{"compound": "orthorhombic PrSbTe", "space_group": "Pnma, #62", "method": "GGA-PBE", "volume per atom [Å3/atom]": 31.0}
{"compound": "NdSn4Sb4", "space_group": "P-3m1", "method": "GGA-PBEsol", "volume per atom [Å3/atom]": 29.7}
{"compound": "monoclinic Li₄ScSbO₆", "space_group": "C2, #5", "method": "r²SCAN", "formation enthalpy [eV per atom]": -2.42}
{"compound": "tetragonal RbInBr₄", "space_group": "I4₁/a, #88", "method": "r2SCAN+rVV10", "formation enthalpy [eV per atom]": -1.35}
{"compound": "CuCr4VS8", "space_group": "P3m1", "method": "r²SCAN", "mass density [g/cm³]": 3.99, "E_coh per atom [eV per atom]": 4.27}
{"compound": "TiNbSi", "space_group": "P-62m", "method": "r²SCAN", "formation enthalpy [eV per atom]": -0.57}
{"compound": "tetragonal NbNiPt", "space_group": "I4mm, #107", "method": "r²SCAN", "volume per atom [Å3/atom]": 14.7}
{"compound": "monoclinic K₂Li₃FeO₄", "space_group": "P2₁/c, #14", "method": "r²SCAN", "formation enthalpy [eV per atom]": -1.84}